Calculated properties

When NaW7 (space group P-4m2) (under biaxial strain of -3% in the (110) plane) is calculated with DFT-PBE, the out-of-plane strain normal to (110) is 3.648 %.
When Al3As2Sb (space group Imm2) ([100]–[001] shear strain: +1.12%) is calculated with DFT (LDA), the effective mass of electrons is 0.34 m₀.